- Ta at the Σ3 (111)[1-10] symmetric tilt grain boundary in fcc Cu, substituting for Cu 2.1 Å from the boundary plane, one solute atom per 0.66 nm²: r2SCAN meta-GGA (remark: this method missed its lab check) segregation energy ΔE<sub>seg</sub> from a bulk Cu substitutional site (negative if bound) -0.01 eV